Computed values

AlGa4P2As3 (Cm, No. 8) was studied in DFT-LDA, where its calculated widest band gap in the vicinity of the Fermi level equals 0.898 eV and its calculated gap between the highest occupied and lowest unoccupied levels equals 0.898 eV.
Hg_Al in BAlP2 (P-4m2, No. 115) (1 in 8) was studied in r2SCAN meta-GGA, where its calculated widest band gap in the vicinity of the Fermi level equals 0.598 eV and its calculated gap between the highest occupied and lowest unoccupied levels equals 0.000 eV.
Within DFT (PBEsol), neutral V_Ga in indium gallium aluminum antimonide InGaAlSb3 (P3m1, No. 156) (24-atom cell) is found to have a calculated widest band gap in the vicinity of the Fermi level of 0.228 eV and a calculated gap between the highest occupied and lowest unoccupied levels of 0.000 eV.
S_P (site 1 of 2) in Al6P5N (P31m, No. 157) (1 in 15) was studied in mBJ, where its calculated widest band gap in the vicinity of the Fermi level equals 2.367 eV and its calculated gap between the highest occupied and lowest unoccupied levels equals 0.000 eV.